## the gas-phase reaction [YF3]2 → 2 YF3
ωB97M(2)//PBE0-D3(BJ) results
remark: not checked against measurements
enthalpy of dissociation at 298 K: 256.0 kJ/mol